Calculated properties

[DFT-r2SCAN] boundary diffusion of Ge in hcp Ru along the (11-22)[1-100] symmetric tilt boundary (remark: this method missed its lab check): Em of the Ge–vacancy complex on Ru sites, ∥ [1-100] = 1.98 eV, Em of the Ge–vacancy complex on Ru sites, ∥ [11-2-3] = 1.66 eV